{"formula": "tetragonal Ni3Co4Al", "sg": "P4/mmm, #123", "xc": "SCAN", "magnetization M [Bohr magnetons per atom]": 1.1}